First-principles data

Task: estimate the AM05 result for GaInSTe (No. 6) (+2.4% equibiaxial strain in (001)).
Answer: hole effective mass (harmonic mean over directions) 1.049 m_e

Q: What does PBE give for HfTi2Sr3O9 (No. 123) (+0.75% equibiaxial strain in (001)) (remark: doubtful)?
A: The hole effective mass (harmonic mean over directions) is 1.319 m_e.

Q: What does GLLB-SC give for SnSi4Ge5 (No. 82) (+2% strain along [100], no Poisson relaxation)?
A: The hole effective mass (harmonic mean over directions) is 0.136 m_e.

Q: What does PBE give for Ti2SiGeN4O2 (P1) (-0.5% biaxial strain in the (001) plane)?
A: The hole effective mass (harmonic mean over directions) is 1.849 m_e.

Task: estimate the PBE+D3(BJ) result for As2O2BrI (P4mm) (remark: doubtful).
Answer: hole effective mass (harmonic mean over directions) 0.445 m_e

Task: estimate the PBE result for an isolated sheet of PtSnS2Se2 (under an in-plane biaxial strain of +1.6%).
Answer: hole effective mass (harmonic mean over directions) 0.425 m_e, E(ε) − E(0) 5.302 meV/atom and average in-plane stress (tensile positive) 1.386 N/m

Task: estimate the GLLB-SC result for InGa4YN6 (P3m1) (-1% biaxial strain in the (0001) plane).
Answer: hole effective mass (harmonic mean over directions) 0.748 m_e

Q: What does PBE+D3 give for Sn3SSe5 (No. 156)?
A: The hole effective mass (harmonic mean over directions) is 0.545 m_e.

Q: What does BLYP give for MgIn2S4 (Fd-3m) (remark: doubtful)?
A: The hole effective mass (harmonic mean over directions) is 0.779 m_e.

Task: estimate the r2SCAN result for rutile titanium dioxide (No. 136).
Answer: hole effective mass (harmonic mean over directions) 2.812 m_e
In experiments on TiO2 (anatase, I41/amd), the hole mass is 0.8 m_e (298 K).

Q: What does PBE give for Cd4SeTe3 (No. 8) (+2.4% equibiaxial strain in (100))?
A: The hole effective mass (harmonic mean over directions) is 0.144 m_e, the E(ε) − E(0) is 7.790 meV/atom and the average in-plane stress (σxx + σyy)/2 (tensile > 0) is 1.547 GPa.

Q: What does r²SCAN+D3(BJ) give for SnHfS4 (No. 156) (+0.75% [1-100]/[11-20] shear strain) (remark: doubtful)?
A: The hole effective mass (harmonic mean over directions) is 0.933 m_e.

Task: estimate the PBE result for Al3PN2 (No. 36) (uniaxial strain ε = -4.5% along [001]) (remark: doubtful).
Answer: hole effective mass (harmonic mean over directions) 1.001 m_e

Q: What does r2SCAN give for Hg2BrI (No. 107) (+3% equibiaxial strain in (110))?
A: The hole effective mass (harmonic mean over directions) is 1.107 m_e, the E(ε) − E(0) is 10.72 meV/atom and the average in-plane stress (σxx + σyy)/2 (tensile > 0) is 1.500 GPa.

Q: What does PBEsol give for YSc2InN4 (R-3m) (-2.4% uniaxial strain along [0001])?
A: The hole effective mass (harmonic mean over directions) is 0.558 m_e, the E(ε) − E(0) is 7.399 meV/atom and the applied uniaxial stress (σ > 0 for tension) is -7.773 GPa.

Q: What does AM05 give for CsGeCl3 (Pm-3m) (on the lattice of CsGeBr3)?
A: The hole effective mass (harmonic mean over directions) is 0.165 m_e, the Hill shear modulus is 10.14 GPa, the Young's modulus E in the Hill approximation is 24.36 GPa, the c11 is 28.07 GPa and the c12 is 6.39 GPa.